Calculated properties

1. SrCaB4C4 [I422]: PET-MAD-S 1.6 (machine-learned potential) bulk modulus 136 GPa
2. WGa2 [No. 166]: DFT (PBEsol) bulk modulus 149 GPa
3. MgCd3S2Se2 [No. 160]: DFT (PBEsol) bulk modulus 55 GPa
4. Be2Zn3S2Se3 [No. 160]: PET-OMat-S (machine-learned potential) bulk modulus 66 GPa
5. Hf3InN [No. 221]: DFT (PBEsol) bulk modulus 158 GPa
6. Be5Hf [No. 191]: DFT (PBEsol) bulk modulus 135 GPa
7. Li2HgSiSe4 [No. 121]: HISS bulk modulus 41 GPa
8. GaIn4As3P2 [No. 160]: DFT (PBEsol) bulk modulus 61 GPa
9. In2AlGaS4 [No. 1]: DFT (r2SCAN) bulk modulus 35 GPa
10. TiMo3N4 [No. 187]: DFT (PBEsol) bulk modulus 353 GPa
11. Cs2KAg3C6 [No. 12]: DFT (PBEsol) (remark: doubtful: it relaxed to a cell whose proportions differ from the given one's by over 8%) bulk modulus 27 GPa
12. AlPtNiZn [No. 119]: PET-OMat-S (machine-learned potential) bulk modulus 169 GPa
13. TiTa3Si2 [No. 42]: HSEsol bulk modulus 222 GPa
14. Cs2SrCaCl6 [Fm-3m]: DFT (PBEsol) bulk modulus 25 GPa
15. Ca2RhAl3 [No. 166]: DFT (PBEsol) bulk modulus 80 GPa
16. NiCu2Sn [No. 123]: DFT (r2SCAN) bulk modulus 147 GPa